Simulation summary

| Crystal | Functional | Remark | Result |
|---|---|---|---|
| hexagonal WS$_2$(0001) grown on cubic Be$_2$C(111) | r²SCAN+rVV10 | - | work of separation 0.717 J m⁻²; shortest film–substrate distance 2.29 angstrom; interface dipole barrier 0.732 eV |
| NbNi gate electrode on ZrO$_2$ | r2SCAN meta-GGA | a learned potential made the glass; this method failed a lab check: effective work function on HfO₂ | metal gate effective work function 4.01 eV |
| Ima2 Sr2In2O5(100) on Fd-3m Si(100) | r²SCAN+rVV10 with HSE06 band edges | - | valence band lineup (Sr$_2$In$_2$O$_5$ measured from Si) -1.25 eV; conduction band lineup (Sr$_2$In$_2$O$_5$ measured from Si) -0.0700 eV |
| Pm-3n Mo3Ga(100) on Fm-3m TaN(100) | r²SCAN+rVV10 | - | work of separation 3.27 J m⁻²; shortest film–substrate distance 2.18 angstrom; contact potential difference Φ(Mo$_3$Ga) − Φ(TaN) 0.803 eV |